Calculations on K₃SH [Pm3̄m] with DFT (PBEsol) yield a frequency of the lowest Γ-point optical mode (negative values denote imaginary frequencies) of 33.30 cm-1, a mean clamped-ion dielectric constant of 3.505, a long-wavelength refractive index n_∞ averaged over polarisation directions of 1.872 and a refractive index difference n_e − n_o of 0.000.